{"compound": "the reaction Al(Me-amd)(CH3)* → Al(Me-amd)* + CH3* on Ru(10-15)", "system": "Me-amd: N,N'-dimethylacetamidinate", "method": "harmonic transition-state theory on optB88-vdW//rev-vdW-DF2", "remark": "the same calculation in rev-vdW-DF2 missed its lab check on barriers", "lg(k_fwd/s⁻¹) at 200 °C": 12.6, "lg(k_fwd/s⁻¹) at 300 °C": 12.6, "lg(k_fwd/s⁻¹) at 400 °C": 12.6, "log10 of the backward rate constant in site⁻¹ s⁻¹ at 300 °C and unit coverages": 9.4}
{"compound": "ruthenium monoaluminide (RuAl)", "space_group": "Pm-3m", "system": "freestanding 0.78 nm (111) film, 9 atomic planes, Al termination on each side, ordered F adsorption on the top surface at 6.5 atoms nm⁻², [1-21] transport at 300 K", "method": "RPBE on rescaled r²SCAN geometries", "remark": "not checked against measurements", "ballistic conductance per unit width at E − E_F = -0.2 eV [G₀/nm]": 7.15, "ballistic conductance per unit width at E − E_F = -0.1 eV [G₀/nm]": 6.13, "ballistic conductance per unit width at E − E_F = +0.1 eV [G₀/nm]": 5.95, "ballistic conductance per unit width at E − E_F = +0.2 eV [G₀/nm]": 5.94}
{"compound": "amorphous In-Ga-Zn oxide (In:Ga:Zn = 1:1:4)", "system": "O atom (bonded to 1 Ga and 3 Zn; 3.18 Å from the defect) at an O vacancy holding one H (charge +1; as H on metal; the missing O was bonded to 1 In, 1 Ga and 2 Zn; nearest metals Ga at 1.9 Å, Zn at 2.0 Å, In at 2.5 Å, Zn at 2.6 Å and Zn at 3.3 Å)", "method": "r2SCAN meta-GGA", "remark": "not checked against measurements; a learned potential made the glass; without the cell's charged background, about 0.2 eV higher per unit of positive charge; with the core hole its sign may differ", "initial-state O 1s core-level binding energy shift relative to the O average in the defect-free film [eV]": 0.80, "O 1s binding energy shift in the initial-state approximation, relative to the same atom without the defect [eV]": 0.12}
{"compound": "isolated neutral Mn–Os atom pair", "system": "lowest electronic state found, relative to the separated-atom limit", "method": "scalar-relativistic r²SCAN", "remark": "not checked against measurements; lacks spin-orbit coupling, which matters here", "energy relative to the separated atoms at R = 1.6 Å [eV]": 2.189, "energy relative to the separated atoms at R = 1.8 Å [eV]": -0.557, "energy relative to the separated atoms at R = 2 Å [eV]": -1.623}
{"compound": "reaction of [Ga(H2O)6]³⁺ with C2H3N3 in water to yield [Ga(C2H3N3)(H2O)5]³⁺ and H2O", "system": "ligand, in any protonation state: 1,2,4-triazole", "method": "r²SCAN-D4/SMD//B3LYP-D4 with no outer waters", "remark": "the same calculation in ωB97M-V/SMD missed its lab check; the method's mean absolute error on like measurements is 8.8 log units", "log10 of the complex formation constant at 25 °C": 1.7}
{"compound": "the gas-phase dissociative ionization e⁻ + Hdmap → CH3CH(CH2)OH + NMe2⁺ + 2 e⁻", "system": "parent molecule: 1-dimethylamino-2-propanol", "method": "PBE0-D3(BJ)//ωB97X-D3(BJ)", "remark": "a ground state's spin is unsure; the ion is taken intact, though it has a lower isomer", "thermodynamic threshold energy at 0 K [eV]": 11.97}
{"compound": "dissociation of adsorbed CH3C(CH3)NH2 into adsorbed CH3C(CH3)NH and H on Rh(111)", "method": "rev-vdW-DF2", "remark": "this method missed its lab check", "activation energy from the adsorbed reactant [eV]": 1.21}
{"compound": "In-Ga-Zn oxide (amorphous, 5:1:6 metal atomic ratio)", "system": "O atom (bonded to 2 In and 2 Zn at 2.03 to 2.23 Å), quenched structure 3, no defects", "method": "r²SCAN with semicore states", "remark": "such values missed their lab check; a learned potential made the glass", "¹⁷O quadrupolar coupling constant C_Q [MHz]": 2.59}
{"compound": "Cu(100) under 3% of biaxial tension", "method": "DFT (PBEsol)", "work function φ [eV]": 4.58}
{"compound": "B-substituted wurtzite AlN (16.7% cation-site substitution)", "system": "(0001) film, -1% biaxial strain, one Al40B8N48 SQS", "method": "r²SCAN+rVV10", "remark": "not checked against measurements", "static dielectric constant perpendicular to c at fixed strain": 8.34, "ε_zz (static, z ∥ c) at constant strain": 10.20}
{"compound": "Ruddlesden-Popper phase Sr4Ti3O10", "system": "(001) film at +1% biaxial strain, space group Fmm2, the ideal Ruddlesden-Popper cell's axes a ≤ b", "method": "DFT (PBEsol)", "remark": "not checked against measurements; functionals disagree on whether it's polar; the cell is polar, so this may be a frozen ferroelectric's response; its symmetry isn't settled", "polarization P from ionic displacements and formal charges [μC cm⁻²]": 10.0}
{"compound": "a-Al2O3 (7.2 OH/nm²)", "system": "MoO2Cl2 adsorbed on a full inhibitor layer of 1,3-diisopropylimidazol-2-ylidene (bound by IiPr → IiPr*; 0.9 per nm²), 1.11 nm² slab cell, gas phase at 10 Pa", "method": "transition-state theory on HSE06-D3(BJ)//r²SCAN+rVV10", "remark": "not checked against measurements; one patch of a glass that a learned potential made; the slab has a lower form; with estimated vibrations", "log10 θ_eq of the intact molecule at 400 °C, neglecting reactions": -0.1}